Computed values

With SevenNet-0 (machine-learned potential), we obtain for a neutral O vacancy (V_O) (site 5 of 8) in HfTi3O8 in Pm (24-atom cell, from the pure elements) a defect formation energy of 6.40 eV.
With GGA-PBE, we obtain for the Cd3SSeTe(010) surface in Imm2 (6.6 Å film) a surface energy of 0.27 J/m².
With r²SCAN, we obtain for a C substitutional on N (C_N) in MoN (molybdenum mononitride) in P63/mmc (1 in 16) a substitution energy of 0.37 eV.
With GGA-PBE, we obtain for a thin film exposing the (11-20) face of CaAl2Si2 (about 8 Å thick) a calculated band gap of 0.45 eV.
With GGA-PBEsol, we obtain for PtNiGeSi in P21/m (remark: doubtful: it includes the strain energy of another functional's geometry) an energy of formation of -0.55 eV per atom.
Calculations on ZrTiN in Cmmm with SevenNet-l3i5 (machine-learned potential) yield a bulk modulus of 185 GPa.
Calculations on the IrNiGaBi(010) surface in Pmn21 (10.5 Å film) with r²SCAN yield a mean distance to the nearest neighbour of 2.491 Å, a distance between the film's outermost nuclei of 8.394 Å and a shortest distance between two atoms of 2.386 Å.
With GGA-PBEsol, we obtain for a Br substitutional on S (Br_S) (next to 6 Zr) in ZrWCS in P-6m2 (1 in 8) a density of states within about 0.4 eV of the Fermi level of 0.434 states/eV per atom.
Calculations on the thortveitite-type cupric pyrophosphate(110) surface (10.4 Å film) with GGA-PBE yield a surface energy of 0.31 J/m².
With r²SCAN, we obtain for a F substitutional on O (F_O) in Al6O in R-3m (1 in 4) a lattice constant a of 7.395 Å, a lattice constant c of 19.24 Å, a mean distance from the doped site to its 3 nearest neighbours of 1.956 Å and a change in volume per atom of 1.099 %.
With GGA-PBEsol, we obtain for the (100) surface of MgAlB4 in Immm (7.6 Å film) a work function of 4.72 eV.
With HSE, we obtain for the Hg3S2Se(010) surface in Cm (12.6 Å film) a calculated smallest direct gap of 1.103 eV.